| compound | symmetry | case | theory | remark | result |
|---|---|---|---|---|---|
| Mg₂Rh₅NiB₂ | P4/mbm, #127 | neutral magnesium on the nickel site, calculated in a cell of 40 atoms | HISS | - | density of states within about 0.4 eV of the Fermi level 0.238 states/eV per atom; spin polarisation near the Fermi level -3.79 %; net spin moment of the cell 5.032 μB; largest spin moment on one atom 1.434 μB |
| K2HgGeSe4 | I-42m | (100) surface, 15.9 Å film | HISS | - | calculated smallest direct gap 2.972 eV |
| CaLa₂As₂ | P4/mbm, #127 | (100) surface, 8.0-Å-thick slab | r²SCAN+D3(BJ) | - | surface energy 1.49 J/m2 |
| Ba₂PtSi | R3m, #160 | (112̄0) surface, 4.3-Å-thick slab | r2SCAN | - | work function 2.43 eV |
| HfN (hafnium mononitride) | P6₃/mmc, #194 | (101̄0) surface, 10.8-Å-thick slab | PBEsol | - | surface energy 2.41 J/m2 |
| NbPd | P4/mmm, #123 | (110) surface, 7.9-Å-thick slab | PET-MAD-S 1.6 (machine-learned potential) | - | surface energy 2.54 J/m2 |
| Ag₂CuAl₂ | R3̄m, #166 | neutral copper self-interstitial, calculated in a cell of 35 atoms | r2SCAN | doubtful: the cells may differ in a second way, such as a distortion that only some of them made, so their differences needn't come from the stated change | density of states within about 0.4 eV of the Fermi level 0.260 states/eV per atom |
| Ca₂La₂AlGaS₈ | Pm, #6 | - | r2SCAN | - | hole mass (harmonic mean over directions) 0.644 m_e |
| MgHf₂Ir₃ | P4/mmm, #123 | - | HSE06 | doubtful | density of states within about 0.2 eV of the Fermi level 0.288 states/eV per atom |
| BaSr₂Y₃Ag₃In₃ | Imm2, #44 | - | PET-OMAD-S (machine-learned potential) | - | bulk modulus 43 GPa |
| half-Heusler ZrPdGe | - | - | LDA | - | mean electron effective mass 0.70 m_e |
| Sr₂TeH₂ | I4/mmm, #139 | (100) surface, 12.3-Å-thick slab | optB88-vdW | - | ionization energy 2.07 eV |